Computed values

ωB97X-D3(BJ) predicts that gaseous NbF5(NMe3) (name: pentafluoro(trimethylamine)niobium) has a largest ∠F–Nb–N of 176 °.